| compound | space group | case | functional | remark | result |
|---|---|---|---|---|---|
| GdTl₉Te₆ (gadolinium thallium telluride) | I4/m | Hg substituting for Tl (9-fold site), 1/18 substitution | HSE | doubtful | net μ_spin per cell 14.25 μB; largest on-site spin moment 7.085 μB |
| TlIO3 | R3m | neutral I-on-Tl antisite, 45-atom cell | r²SCAN+rVV10 | - | net μ_spin per cell 2 μB; largest on-site spin moment 1.199 μB |
| Al₆P₂AsSb₃ | P3m1 | Sn substituting for Sb (site 1 of 3), 1/12 substitution | r²SCAN | doubtful: the moment doesn't fit the electron count, so bands are partly filled on this k-mesh | net μ_spin per cell 0.556 μB; largest on-site spin moment 0.097 μB |
| K2Li2SeTe | P4mm | Sb substituting for Te, 1 in 4 | GGA-PBEsol | doubtful | net μ_spin per cell 0.333 μB; largest on-site spin moment 0.120 μB |
| 2H β-GaSe | - | Pd substituting for Ga, 1/16 substitution | LDA | doubtful: the moment doesn't fit the electron count, so bands are partly filled on this k-mesh | net μ_spin per cell 0.530 μB; largest on-site spin moment 0.183 μB |
| Ca-Au-Bi compound Ca₈AuBi₅ | I4̄ | neutral vacant Bi site (site 1 of 2), 28 atoms per supercell | AK13 | - | net μ_spin per cell 3.002 μB; largest on-site spin moment 0.101 μB |
| B1 BaO | - | Gd substituting for Ba, 1/16 substitution | HSE | doubtful | net μ_spin per cell 6.75 μB; largest on-site spin moment 6.851 μB |
| L12 VPd₃ | - | Sn substituting for Pd, 1/24 substitution | HSE03 | not the ground state; doubtful | net μ_spin per cell 15.93 μB |